Calculated properties

- In<sub>5</sub>N<sub>2</sub>Sb<sub>3</sub> [#119]: revPBE+D3(BJ) calculated bandgap energy 0.00 eV
- AlScLu<sub>2</sub>O<sub>6</sub> [#87]: MACE-MPA-0 (machine-learned potential) E<sub>form</sub> -3.43 eV/atom
- MoRe<sub>3</sub>O<sub>12</sub> [#229]: DFT (PBE) (remark: doubtful) density of states N(E) averaged over approximately E<sub>F</sub> ± 0.4 eV 0.189 states/eV per atom
- CuAgLiSe<sub>2</sub> [#12]: DFT (PBE) density of states N(E) averaged over approximately E<sub>F</sub> ± 0.2 eV 0.358 states/eV per atom